Crystal	Symmetry	Method	Calculated band gap [eV]
AgCsK4P2	P63/mmc	HSE06 hybrid DFT	1.25
RhV2Te6	C2/m	r2SCAN+rVV10	0.00
Li8P2Se	Immm	HSE06 hybrid DFT	2.18
AlLaO6W	P312	HSE06 hybrid DFT	4.60